Computed values

formula; case; functional; remark; result
SiCl3* dissociation to SiCl2* + Cl* on the Ru/Si termination of CsCl-type RuSi(110), Si-precovered at 14.4 nm⁻²; periodic surface cell of 0.97 square nanometres; harmonic transition-state theory on RPBE//rev-vdW-DF2; the surface itself rearranges; common logarithm of the rate constant of the back reaction in s⁻¹ per site, at 300 °C and unit coverages 6.1
ligand-exchange pathway from TaCl5 + GeH4 to TaHCl4 + GeH3Cl in the gas phase; -; PBE0-D3(BJ)//ωB97X-D3(BJ); not checked against measurements; ΔH‡ (298 K, singlet path, vs. separated reactants) 82.4 kJ/mol
heavily doped ZnTe (F-43m) with 1.56% substitution of Zn by Na ([Na] = 2.8×10²⁰ cm⁻³); ordered doping with neutral centers, lattice parameters constrained to undoped r2SCAN+rVV10 values, excluding spin-orbit coupling; TASK on r²SCAN geometries; not checked against measurements; free-hole density normalized to the dopant density (p/N_dop) 1
dissociation of adsorbed (CH3)2NNH2 to adsorbed N(CH3)2 and NH2 on the Mo(110) surface with CH2CHCH2 preadsorbed at a coverage of 2.7 nm⁻²; periodic surface cell of 1.12 square nanometres; r²SCAN+rVV10//rev-vdW-DF2; "the same calculation in rev-vdW-DF2 missed its lab check on clean surfaces' barriers; the layer rearranges into a higher form than its reference, and a lower one may exist; any barrier to entering the layer is left out"; apparent activation energy relative to the gas-phase reactant -0.64 eV